| formula | space group | case | theory | volume [Å³/atom] |
|---|---|---|---|---|
| PtGeTe | P213 | - | r²SCAN | 20.8 |
| TiTa | P4/nmm | (4,4) superlattice | r²SCAN | 17.6 |